Simulation summary

r2SCAN+rVV10 run on Pt2TiGa (P63/mmc) finished: heat of formation = -0.89 eV atom⁻¹
r²SCAN run on rhombohedral LaNaS2 (R-3m, rhombohedral) finished: high-frequency dielectric constant ε∞ (r2SCAN) = 4.75
r²SCAN run on orthorhombic ordered In0.5Al0.5N (Pmc21, orthorhombic) (remark: without LO-TO splitting) finished: highest-frequency Γ mode without LO–TO splitting = 723 cm-1
r²SCAN run on tetragonal CsBrF (P4/mmm, tetragonal) finished: volume = 31.0 Å³/atom
r²SCAN run on orthorhombic Pt2NiZr (Cmcm, orthorhombic) finished: heat of formation = -0.94 eV atom⁻¹
r2SCAN+rVV10 run on trigonal CaBr2 (P-31m, trigonal) finished: net spin moment = 0.00 μB/atom
r²SCAN run on Sr3Ca2Au2O8 (Fmmm) (remark: without LO-TO splitting) finished: highest-frequency Γ mode without LO–TO splitting = 617 cm-1
DFT-LDA run on cubic CsBF4 (F-43m, cubic) finished: static dielectric constant = 4.4
r2SCAN+rVV10 run on trigonal Ge2As2Te5 (P-3m1, trigonal) finished: mass per unit volume = 6.31 g/cc, cohesive energy per atom = 2.98 eV atom⁻¹ [measured: density = 6.3 g/cm³ (trigonal, X-ray density)]
r²SCAN run on In4Sn (R3m) finished: net spin moment = 0.00 μB/atom
r²SCAN run on tetragonal PdLi2Na2H4 (I4/mmm, tetragonal) finished: mass per unit volume = 2.72 g/cc, decomposition energy ΔEd (compound minus competing phases) = 19 meV/atom, cohesive energy per atom = 2.45 eV atom⁻¹, DOS at EF = 0.04 per eV per atom
r2SCAN+rVV10 run on orthorhombic AlY3C3 (Pmma, orthorhombic) finished: volume = 17.8 Å³/atom